DFT results

CO adsorbate on Ru(0001) | rev-vdW-DF2 | shortest bond from adsorbate C to surface Ru: 1.89 Å | C-O bond length within the adsorbate: 1.16 Å